Computed values

Monte Carlo on r2SCAN's valleys predicts that YSbSe₃ (P2₁/m) (bands: r2scan, direction: fastest, kelvin: 300, field: 100, length: 50) has a mean electron velocity over the first 50 nm of travel (E = 100 kV/cm) of 0.70 10⁷ cm/s and a Monte Carlo electron mobility along the field of 84 cm²/(V s). ensemble Monte Carlo (on r2SCAN's valleys corrected by HSE06) predicts that In₂Te₂Se (Cc) has a mean electron velocity over the first 50 nm of travel (E = 100 kV/cm) of 1.82 10⁷ cm/s and a v_drift (electrons, F = 100 kV/cm) of 0.52 10⁷ cm/s. ensemble Monte Carlo (on r2SCAN's valleys corrected by HSE06) predicts that Ga2GeS (I-42d) has a mean electron velocity over the first 50 nm of travel (E = 100 kV/cm) of 4.52 10⁷ cm/s and a v_drift (electrons, F = 100 kV/cm) of 0.90 10⁷ cm/s. ensemble Monte Carlo (on r2SCAN's valleys corrected by HSE06) gives SrZn2P2 (P-3m1) a mean electron velocity over the first 50 nm of travel (E = 100 kV/cm) of 1.14 10⁷ cm/s and a v_drift (electrons, F = 100 kV/cm) of 1.13 10⁷ cm/s.